First-principles data

According to DFT (r2SCAN), InAl4As4Sb (space group I-4m2, #119) (at 8 GPa) has a volume change of -9.170 %.

At the r2SCAN+rVV10 level, ZrTiTe4 (space group P2/m) (+2.4% biaxial strain in the (100) plane) (remark: doubtful: the average over energy may be far from the value at the Fermi level itself, and can even change the other way) shows a density of states within about 0.2 eV of the Fermi energy of 0.325 states/eV per atom.

At the HLE17 level, Ti3Pt3Ge2Si (space group Imm2, #44) shows a mh* (harmonic average over directions) of 0.803 m_e.

At the PET-OMat-S (machine-learned potential) level, TaMnCoRh (space group I-4m2, #119) (remark: doubtful: it relaxed to a cell whose proportions differ from the given one's by over 8%) shows a θD from the mean sound velocity of 305.9 K.

At the DFT (PBEsol) level, CsCl-type PuS shows a formation enthalpy of -1.68 eV per atom. Measurements on PuS (Fm-3m) find a formation enthalpy of -105 kcal/mol (298 K).

According to vdW-DF2, Cd7SSe5Te (space group R3m, #160) has a density of states within about 0.4 eV of the Fermi energy of 0.230 states/eV per atom.

At the DFT (r2SCAN) level, RaAgSF (space group P4/nmm) (+3% uniaxial strain along [001]) shows an electron effective mass m* of 0.31 m_e.

At the PET-OMat-S (machine-learned potential) level, Sc3BiN (space group Pm-3m, #221) (on the lattice of Sc3InN) shows a Hill shear modulus of 41.12 GPa, a Hill-averaged Young's modulus of 108.6 GPa, an elastic stiffness coefficient c11 of 150.4 GPa, an elastic stiffness coefficient c12 of 76.10 GPa, an elastic stiffness coefficient c44 of 43.98 GPa and a Poisson's ratio (Voigt–Reuss–Hill average) of 0.321.